Computed values

Calculations on gold replacing gallium in GaN (gallium(III) nitride) (charge +1, spin 3/2, about C3v symmetry, nucleus: Ga with 4 N at 1.94 to 1.96 Å, 3.23 Å from the atom with the most spin, mean of 3 alike) with PBEsol on HSE06 geometries (remark: the isotropic part lacks core polarization) yield an isotropic hyperfine parameter a(⁶⁹Ga) of -11.7 MHz and an axial hyperfine coupling constant b of ⁶⁹Ga (with A∥ = a + 2b) of 1.18 MHz.